Calculated properties

formula & symmetry & case & theory & remark & result \\
\hline
cubic Pb2Ru2O7 & Fd-3m, no. 227 & - & r²SCAN & - & maximum local moment m_max 0.95 μ_B; saturation magnetic polarisation Js 0.00 T; magnitude of the spin polarisation P at the Fermi energy 0.00 %; energy of the lowest non-ferromagnetic order relative to the ferromagnetic state -17 meV per magnetic atom \\
orthorhombic LiZn6AlO8 & Pmn2_1, no. 31 & - & r2SCAN+rVV10 & - & E_f -2.0 eV per atom \\
triclinic LiGdHg10Se4S8 & P1, no. 1 & - & r2SCAN+rVV10 & - & volumetric mass density 7.49 g/cc; formation energy ΔEcp relative to the most competing phases 85 meV/atom; atomisation energy per atom 2.50 eV per atom \\
LuAlO3 & Pnma & - & PBE0 & - & volume per atom 10 Å³ per atom \\
tetragonal TaNiPd2 & I4/mmm, no. 139 & - & r²SCAN & - & shear modulus 97 GPa; E-modulus 256 GPa \\
cubic LaPd3S4 & Pm-3n, no. 223 & - & DFT-LDA & - & shear modulus 39 GPa; E-modulus 105 GPa \\
hexagonal NaCaPt6Cu2B2 & P6/mmm, no. 191 & - & r²SCAN & - & volumetric mass density 12.34 g/cc; formation energy ΔEcp relative to the most competing phases 9 meV/atom; atomisation energy per atom 5.32 eV per atom; DOS at the Fermi level 0.28 per eV per atom \\
(20-1)-oriented monoclinic RaB2O4 surface & C2/m, no. 12 & - & r2SCAN+rVV10 & - & γ_surf 0.5 J/m^2 \\
(10-11)-oriented rhombohedral Ga15Al16Ge2As31 surface & R3m, no. 160 & - & r²SCAN & - & γ_surf 1.1 J/m^2 \\
BiCuBr4 & P4122 & (112) surface & r²SCAN & - & γ_surf 0.2 J/m^2 \\
orthorhombic lanthanum indate & Pnma, no. 62 & neutral O vacancy defect & HSE & - & change in total supercell magnetisation on introducing a vacancy 0.00 μ_B \\
KSnCl3 & P212121 & - & HSE & - & theoretical smallest valence-to-conduction band separation at the same k-point 4.42 eV; theoretical band-gap energy (incl. SOC) 4.07 eV \\
Ba3NiCu2 & Cmcm & (010) surface, no spin & r²SCAN & - & work function Φ 2.2 eV \\
tetragonal CoZn & I4_1/amd, no. 141 & - & r²SCAN & the magnetic order is undecided & maximum local moment m_max 1.66 μ_B; saturation magnetic polarisation Js 0.75 T; magnitude of the spin polarisation P at the Fermi energy 61 %; energy of the lowest non-ferromagnetic order relative to the ferromagnetic state 1 meV per magnetic atom \\
monoclinic Mg10Sb2Te7 & C2, no. 5 & - & r2SCAN+rVV10 & - & volumetric mass density 3.71 g/cc; formation energy ΔEcp relative to the most competing phases 34 meV/atom; atomisation energy per atom 3.03 eV per atom \\
CsSc25Hf5Se32S16 & P2/m & - & r2SCAN+rVV10 & - & volumetric mass density 4.18 g/cc; formation energy ΔEcp relative to the most competing phases 43 meV/atom; atomisation energy per atom 5.42 eV per atom \\
cubic La3AlBr3 & Pm-3m, no. 221 & - & r2SCAN+rVV10 & - & volumetric mass density 4.89 g/cc; formation energy ΔEcp relative to the most competing phases 3 meV/atom; atomisation energy per atom 4.48 eV per atom; DOS at the Fermi level 0.22 per eV per atom \\
orthorhombic NdNb3O9 & Pna2_1, no. 33 & - & r²SCAN & 4f levels left out & theoretical band-gap energy 2.6 eV \\
orthorhombic BaSrLaAlO5 & Fmmm, no. 69 & - & HSE & - & E_f -3.1 eV per atom \\
cubic Yb6Cu22Zn & Fm-3m, no. 225 & - & r²SCAN & - & bulk modulus B0 94 GPa \\
(001)-oriented tetragonal YBi2CuO4Cl2 surface & I-4m2, no. 119 & slab: large & the study of adsorption in HSE06+D4 (starting from r2SCAN's structures) & - & HSE06-D4 adsorption energy of CO -0.90 eV \\
monoclinic Ge7Si8TeS32 & P2, no. 3 & - & r2SCANh & - & net magnetic moment μ 0.0 μ_B/atom \\
hexagonal Hf2SbAs & P-6m2, no. 187 & - & r²SCAN & - & E_f -0.8 eV per atom \\
(0001)-oriented rhombohedral SbSiTe3 surface & R-3, no. 148 & - & r2SCAN+D4 & - & γ_surf 0.1 J/m^2 \\
monoclinic Co5MnAu6O12 & C2/m, no. 12 & - & r2SCAN+U & - & volume per atom 11 Å³ per atom \\
tetragonal SnGeSi2 & I-42d, no. 122 & - & r²SCAN & - & net magnetic moment μ 0.0 μ_B/atom \\
orthorhombic SrTi3Sb4 & Fmmm, no. 69 & - & r²SCAN & - & E_f -0.7 eV per atom \\
rhombohedral Cd(NH3)F2 & R3m, no. 160 & - & r²SCAN & - & theoretical band-gap energy 3.6 eV \\
triclinic CoNi3Pt2 & P-1, no. 2 & - & r²SCAN & - & net magnetic moment μ 0.9 μ_B/atom \\
Rb6IrAu5Sb4 & P2/m & - & r2SCAN+rVV10 & - & bulk modulus B0 22 GPa \\
hexagonal KAlSi & P6_3/mmc, no. 194 & - & r²SCAN & - & theoretical band-gap energy 0.6 eV \\
triclinic Rb4GeO3(O2) & P-1, no. 2 & - & HSE & - & volume per atom 21 Å³ per atom \\